Calculated properties

[PET-OMAD-S (machine-learned potential)] TaNb2C3 (Immm), +1% biaxial strain in the (001) plane: strain energy = 3.467 meV atom⁻¹, mean in-plane stress (negative in compression) = 4.938 GPa
[PET-OMAD-S+D3(BJ) (machine-learned potential)] rhombohedral BaB2ZrO6 (R-3), under biaxial strain of -3% in the (0001) plane, other dimensions fixed: strain energy = 24.47 meV atom⁻¹, mean in-plane stress (negative in compression) = -10.97 GPa
[LDA] cadmoselite (CdSe), -1.5% [11-20] uniaxial strain: strain energy = 0.948 meV atom⁻¹, applied uniaxial stress (σ > 0 for tension) = -0.682 GPa
[AM05] MoSeTe, sheet, +2.4% biaxial strain in its plane: strain energy = 14.05 meV atom⁻¹, average in-plane stress σ_2D (+ tensile, − compressive) = 2.675 N/m
[LDA] tetragonal Zr3GeO8 (I-42m), +0.8% (001) biaxial strain: strain energy = 2.140 meV atom⁻¹, mean in-plane stress (negative in compression) = 4.094 GPa
[PET-MAD-S 1.6+D3(BJ) (machine-learned potential)] trigonal In2Ga2SSe3 (P3m1), +2% (0001) biaxial strain: strain energy = 6.198 meV atom⁻¹, mean in-plane stress (negative in compression) = 1.841 GPa
[PBE+D3(BJ)] orthorhombic BiSbS2I2 (Pmn2_1), +0.5% [100] uniaxial strain: strain energy = 0.110 meV atom⁻¹, applied uniaxial stress (σ > 0 for tension) = 0.238 GPa
[PET-OMat-S (machine-learned potential)] rhombohedral SnGe5N8 (R-3m), +2% [1-100] uniaxial strain: strain energy = 4.616 meV atom⁻¹, applied uniaxial stress (σ > 0 for tension) = 6.811 GPa
[PBEsol] vacancy-ordered double perovskite Cs2SnI6, +2% [001] uniaxial strain: strain energy = 0.297 meV atom⁻¹, applied uniaxial stress (σ > 0 for tension) = 0.162 GPa
[SevenNet-0 (machine-learned potential)] monoclinic Ge2SSe3 (C2), -1.2% (001) biaxial strain: strain energy = 0.714 meV atom⁻¹, mean in-plane stress (negative in compression) = -0.342 GPa
[PBE] C14 ScOs2, +1.5% uniaxial deformation along [1-100], cell otherwise fixed (remark: doubtful: the k-mesh, or the interpolation on it, may be too coarse): strain energy = 3.870 meV atom⁻¹, applied uniaxial stress (σ > 0 for tension) = 4.642 GPa
[MACE-MPA-0 (machine-learned potential)] tetragonal MgZn4O5 (I-4), +1% (001) biaxial strain: strain energy = 0.791 meV atom⁻¹, mean in-plane stress (negative in compression) = 1.003 GPa
[PBE] monoclinic SnGe2Si (Cm), +3% [100] uniaxial strain: strain energy = 7.588 meV atom⁻¹, applied uniaxial stress (σ > 0 for tension) = 3.149 GPa
[PBEsol] trigonal NaLi2H3 (P-3m1), +2% [11-20] uniaxial strain: strain energy = 0.783 meV atom⁻¹, applied uniaxial stress (σ > 0 for tension) = 1.272 GPa
[PET-OMat-S (machine-learned potential)] orthorhombic Al2In2BiAs2Sb (Pmm2), -2% [010] uniaxial strain: strain energy = 2.388 meV atom⁻¹, applied uniaxial stress (σ > 0 for tension) = -1.247 GPa
[r²SCAN] beta-quartz SiO2, -1% (10-10) biaxial strain: strain energy = 2.119 meV atom⁻¹, mean in-plane stress (negative in compression) = -2.242 GPa
[PBEsol] triclinic Li4GeO4 (P-1), -1% (001) biaxial strain: strain energy = 1.220 meV atom⁻¹, mean in-plane stress (negative in compression) = -1.594 GPa
[SevenNet-0 (machine-learned potential)] monoclinic Hf2Zr3O10 (C2/m), sheared by +4.5% between the [001] and [010] axes: strain energy = 4.711 meV atom⁻¹, shear stress component = 3.011 GPa
[PET-OMat-S (machine-learned potential)] monoclinic Ti4N4SO (Cm), sheared by +3.38% between the [001] and [010] axes: strain energy = 1.125 meV atom⁻¹, shear stress component = 0.632 GPa
[LDA] monoclinic SnSi5 (P2_1/m), +1% (001) biaxial strain: strain energy = 2.329 meV atom⁻¹, mean in-plane stress (negative in compression) = 1.744 GPa
[Stillinger-Weber (force field)] Zn4SeTe3 (R3m), +1.5% uniaxial strain along [0001]: strain energy = 1.431 meV atom⁻¹, applied uniaxial stress (σ > 0 for tension) = 1.168 GPa
[PBE+D3(BJ)] Sb2Te3, sheet, +1.5% biaxial strain in its plane: strain energy = 3.040 meV atom⁻¹, average in-plane stress σ_2D (+ tensile, − compressive) = 1.130 N/m
[SevenNet-l3i5 (machine-learned potential)] tetragonal Li4CaN2 (I4_1/amd), +2.4% (001) biaxial strain: strain energy = 5.734 meV atom⁻¹, mean in-plane stress (negative in compression) = 2.808 GPa
[rigid-ion Morse (force field)] tetragonal rutile SnO2, -2% (001) biaxial strain: strain energy = 12.69 meV atom⁻¹, mean in-plane stress (negative in compression) = -8.709 GPa